[WC] Sn2Ge4SeTe5 (space group P1), neutral Te vacancy (site 3 of 5), 24-atom cell, from the pure elements (remark: doubtful: it includes the strain energy of another functional's geometry): energy of formation = 1.9 eV